Computed values

| formula | case | theory | remark | intensity-weighted band centre (harmonic) [1/cm] |
|---|---|---|---|---|
| α-cristobalite SiO₂(101) at a coverage of 4.9 OCH₃ nm⁻² | band of the antisymmetric deformation of CH3 bonded to O (mixed with the umbrella of CH3 bonded to O; 16 modes per cell), 1.6 nm² cell | rev-vdW-DF2 | such values missed their lab check in r2SCAN+rVV10 | 1444 |